First-principles data

compound; system; method; remark; bond strength (BDE, 0 K) [eV]
the gas-phase dissociation Ru(CO)3(NCMe) → Ru(CO)2(NCMe) + CO; NCMe: acetonitrile; ωB97M-V//ωB97X-D3(BJ); not checked against measurements; 1.37
the gas-phase dissociation SbCl2(OSiMe3) → SbCl2 + OSiMe3; -; PBE0-D3(BJ)//ωB97X-D3(BJ); not checked against measurements; 3.72
gas-phase dissociation Fe(dmbd)(CO)3 → Fe(dmbd)(CO)2 + CO; dmbd: 2,3-dimethylbutadiene; ωB97M-V//ωB97X-D3(BJ); "not checked against measurements; the double hybrid and the other functionals disagree; a ground state's spin is unsure"; 1.60
gas-phase dissociation W(CO)4(PMe3) → W(CO)4 + PMe3; -; r2SCAN-D4//ωB97X-D3(BJ); not checked against measurements; 2.23
gas-phase dissociation V(NtBu)Br3 → VBr3 + NtBu; -; r2SCAN-D4//ωB97X-D3(BJ); "not checked against measurements; the double hybrid and the other functionals disagree"; 4.24
gas-phase dissociation BMe2Ph → BMePh + CH3; -; B2GP-PLYP-D3(BJ)//ωB97X-D3(BJ); not checked against measurements; 4.33
gas-phase dissociation SbH(NEtMe)2 → SbH(NEtMe) + NEtMe; -; r2SCAN-D4//ωB97X-D3(BJ); not checked against measurements; 1.85
gas-phase dissociation CoCp(CO)(py) → CoCp(CO) + pyridine; py: pyridine; PBE0-D3(BJ)//ωB97X-D3(BJ); "not checked against measurements; the double hybrid and the other functionals disagree; a ground state's spin is unsure"; 0.62